First-principles data

Task: estimate the PBEsol result for Ti2W8Fe5 (P4_2/mnm).
Answer: net magnetic moment μ 0.00 μB/atom

Q: What does r2SCAN+rVV10 give for NiCoTe3 (P312) (remark: the magnetic order is undecided)?
A: The net magnetic moment μ is 0.03 μB/atom.

Task: estimate the r2SCAN+rVV10 result for BiAl3Te6 (P-1).
Answer: net magnetic moment μ 0.00 μB/atom

Task: estimate the r2SCAN+U+rVV10 result for spinel tricobalt tetraoxide.
Answer: net magnetic moment μ 0.00 μB/atom

Task: estimate the r²SCAN result for HfMnB4 (Pbam).
Answer: net magnetic moment μ 0.00 μB/atom

Q: What does r2SCAN+U give for CoMnBO5 (P21/c)?
A: The net magnetic moment μ is 0.00 μB/atom.

Task: estimate the r2SCAN+rVV10 result for LaBi2ScO6 (P-1).
Answer: net magnetic moment μ 0.00 μB/atom

Q: What does r²SCAN give for WSi (P2_13)?
A: The net magnetic moment μ is 0.00 μB/atom.

Task: estimate the r²SCAN result for Fe2Co3Al (Cmmm).
Answer: net magnetic moment μ 1.67 μB/atom

Q: What does r²SCAN give for Co3Zn (Pm-3m)?
A: The net magnetic moment μ is 1.31 μB/atom.

Task: estimate the r²SCAN result for Mg2MnRuN4 (P-1).
Answer: net magnetic moment μ 0.00 μB/atom

Q: What does r²SCAN give for TiTa2W2B4C3 (P-6m2)?
A: The net magnetic moment μ is 0.00 μB/atom.

Q: What does r²SCAN give for SnP2S6 (R3)?
A: The net magnetic moment μ is 0.00 μB/atom.

Q: What does r²SCAN give for CuGe2O5 (Pmma)?
A: The net magnetic moment μ is 0.00 μB/atom.

Q: What does r2SCAN+rVV10 give for Ta2Ni4Ir3Se (Immm)?
A: The net magnetic moment μ is 0.00 μB/atom.

Task: estimate the r2SCAN+U result for lutetium nickelate perovskite (P2_1/c).
Answer: net magnetic moment μ 0.20 μB/atom